| Compound | Symmetry | Case | Method | Remark | Result | expt. |
|---|---|---|---|---|---|---|
| Cd$_{4}$Sc$_{4}$In$_{4}$O$_{15}$N | R3m | - | DFT-PBE | - | largest spin moment on one atom 0.636 μB | - |
| PdCdHgAl | Pm | - | DFT (r2SCAN) | doubtful: it includes the strain energy of another functional's geometry | energy of mixing from PdCd2Al and PdHg2Al in the Pm structure -8.847 meV/atom | - |
| AlB$_{2}$N$_{3}$ | Cc | (0 1 0) surface plane, 8.0 Å thick | HSE06@PBE | - | computed smallest direct gap 3.875 eV | - |
| rock-salt PbSe | Fm$\bar{3}$m | (1 1 0) surface plane, 8.6 Å thick | revPBE | - | ionization potential 4.4 eV | - |
| HfSiC$_{2}$ | P3m1 | (11$\bar{2}$0) surface plane, 6.7 Å thick | DFT-PBEsol | - | electron affinity 2.7 eV | - |
| ordered CdSnAs$_{1.5}$P$_{0.5}$ | C2 | - | DFT (r2SCAN) | - | volume 28 Å³ per atom | - |
| ordered Sn$_{0.5}$Ge$_{0.5}$O$_{2}$ | P$\bar{4}$2$_{1}$m | (0 0 1) surface plane, 12.2 Å thick | PBE+D3(BJ) | doubtful: the gap is so narrow that the bands may be crossed or inverted | computed smallest direct gap 0.125 eV | - |
| Zn$_{2}$CaAs$_{2}$ | P$\bar{3}$m1 | point defect Al$_{\mathrm{Zn}}$, substitution level 1/12 | DFT (r2SCAN) | - | lattice constant a 4.186 Å; lattice constant c 6.925 Å; mean distance from the doped site to its 4 nearest neighbours 2.489 Å; change in volume per atom 0.807 % | - |
| Mn$_{2}$P | P$\bar{6}$2m | (10$\bar{1}$0) surface plane, 15.6 Å thick | DFT-PBEsol | - | surface energy 2.4 J/m² | - |
| ordered In$_{0.5}$Ga$_{0.5}$As | R3m | point defect v$_{\mathrm{As}}^{×}$ (next to 4 In), relative to the pure elements, supercell of 32 atoms | PET-OMat-S (machine-learned potential) | - | formation energy 2.0 eV | - |
| rock-salt ScN | Fm$\bar{3}$m | (0 0 1) surface plane, 6.8 Å thick | DFT-PBE | - | surface energy 1.2 J/m² | - |
| ordered Sn$_{0.75}$Ge$_{0.25}$Se$_{2}$ | C2/m | point defect v$_{\mathrm{Se}}^{×}$ (site 1 of 4), supercell of 24 atoms | PBE+D3(BJ) | - | mean outward shift of the defect site's first shell of neighbours 0.025 Å; largest shift of a host atom 0.565 Å | - |
| MgCaTe$_{2}$ | P3m1 | (11$\bar{2}$0) surface plane, 7.1 Å thick | LAK | - | ionization potential 5.5 eV | - |
| SiC | P6$_{3}$/mmc | - | optB88-vdW | doubtful | density of states within about 0.4 eV of the Fermi level 0.097 states/eV per atom | - |
| Ti | P6/mmm | (10-10) surface, 18.5 Å film | DFT-PBE | - | surface energy 2.4 J/m² | Ti (phase not stated): mean surface energy = 1.69 J/m² (solid-vapor, at the melting point) |
| FeSb2 | Pnnm | (001) surface, 6.6 Å film | DFT-PBE | - | mean distance to the nearest neighbour 2.507 Å; distance between the film's outermost nuclei 4.765 Å; shortest distance between two atoms 2.499 Å | - |
| LiPtIn2 | Fm-3m | neutral Li vacancy, 32-atom cell | DFT-PBE | - | mean outward shift of the defect site's first shell of neighbours -0.089 Å; largest shift of a host atom 0.089 Å | - |
| Ga8TeSe7 | P3m1 | - | PBE+D3(BJ) | - | lattice constant a 3.818 Å; lattice constant c 32.03 Å | - |
| ZrNiSi2 | Pmn21 | (100) surface, 5.8 Å film | DFT-PBEsol | - | work function 4.2 eV | - |
| Nb$_{2}$SeS$_{3}$Br$_{4}$ | Cm | - | r²SCAN+D3(BJ) | - | mean electron effective mass 1.21 electron masses | - |
| hexagonal NbB$_{2}$ | - | (11$\bar{2}$0) surface plane, 9.3 Å thick | WC | doubtful | density of states within about 0.2 eV of the Fermi level 0.315 states/eV per atom | - |
| LaCoAl4 | Pmma | - | DFT-PBEsol | - | density of states within about 0.4 eV of the Fermi level 0.300 states/eV per atom | - |
| ordered Hf$_{0.4}$Zr$_{0.6}$N | C2/m | (1 0 0) surface plane, 9.3 Å thick | DFT-PBEsol | - | computed band gap 0.0 eV | - |
| MoNb$_{5}$N$_{6}$ | P$\bar{6}$m2 | - | PET-MAD-S 1.6 (machine-learned potential) | - | bulk modulus 246 GPa | - |